DFT results

At the PBEsol level, Fe3B (iron boride) (#121) ((100) in-plane biaxial strain of -3.6%, no out-of-plane cell relaxation) shows a density of states within about 0.4 eV of the Fermi energy of 1.017 states/eV per atom, a spin polarization P close to the Fermi level of 6.24 %, a largest local spin magnetic moment μ_spin of 1.592 Bohr magnetons, a strain-induced change in total energy of 44.25 meV per atom and an average in-plane stress (tensile positive) of -23.72 GPa.